Calculated properties

* Rh2MnZr3 [P4/mmm, no. 123]: r2SCAN meta-GGA closest Zr–Rh contact distance 2.80 Å, closest Zr–Mn contact distance 2.90 Å
* Ag5Au5Zn2 [C2/m]: r2SCAN meta-GGA closest Au–Zn contact distance 2.70 Å, NN Ag–Ag separation 2.80 Å, NN Au–Au separation 2.85 Å
* Sr5Ge3F [I4/mcm, no. 140]: r2SCAN meta-GGA closest Sr–F contact distance 2.48 Å, NN Ge–Ge separation 2.55 Å, closest Sr–Ge contact distance 3.29 Å
* C20H18N2O8 [P-1, no. 2]: r2SCAN+rVV10 closest H–O contact distance 1.04 Å, closest H–N contact distance 1.05 Å, closest C–H contact distance 1.08 Å, closest C–O contact distance 1.22 Å, NN C–C separation 1.34 Å